DFT results

Sr2Au3AgGa4 [P-4m2], neutral Au vacancy (5-fold site), 30-atom cell
functional: vdW-DF-C09
density of states within about 0.4 eV of the Fermi energy: 0.462 states/eV per atom